| Formula | System | Theory | Remark | ΔE<sub>r</sub> averaged over coverage from 0 to this value [eV] |
|---|---|---|---|---|
| O/Ag(100) with 3.0 O atoms nm⁻² adsorbed on the originally clean surface | reaction O(g) → O(surface), 1.33 nm² cell | rev-vdW-DF2//r2SCAN+rVV10 | r2SCAN+rVV10 missed its lab check | -3.90 |
| initially bare α-Al<sub>2</sub>O<sub>3</sub>(1-102) slab carrying 0.8 adsorbed HBr per nm² | reaction HBr(g) → HBr(surface, split or whole), 1.22 nm² cell | RPBE//r2SCAN+rVV10 | not checked against measurements | -1.41 |